formula  space group  functional  remark  result
rhombohedral molybdenum trifluoride  R-3c  r2SCAN+U  -  average phonon frequency of the Mo atoms 232 cm^-1; average phonon frequency of the F atoms 304 cm^-1
monoclinic erbium molybdenum carbide Er2Mo2C3  C2/m  r2SCAN with spin–orbit coupling  The undoped crystal's own electrons and holes change the coefficient by 10 μV/K or more up to 10²¹ per cm³ at 300 K, up to 10²¹ at 600 K and up to 10²¹ at 900 K, and the second set's often at heavier doping and lower temperature too. Those values, of which some even have their sign reversed, hang on the overlap, and on giving electrons and holes the same relaxation time. r2SCAN can close a real gap  intrinsic conductivity normalised by the relaxation time τ at 300 K 170 ×10¹⁸ per Ω m s; intrinsic conductivity normalised by the relaxation time τ at 600 K 180 ×10¹⁸ per Ω m s; intrinsic conductivity normalised by the relaxation time τ at 900 K 180 ×10¹⁸ per Ω m s